Computed values

Hf₃Ni₂Ru (P4/mmm, No. 123) by r²SCAN → states at Fermi level with spin-orbit coupling 0.60 per eV per atom, cohesive energy with spin-orbit coupling 6.09 eV/atom
MgInSn₄ (P2₁/c, No. 14) by r²SCAN → states at Fermi level with spin-orbit coupling 0.46 per eV per atom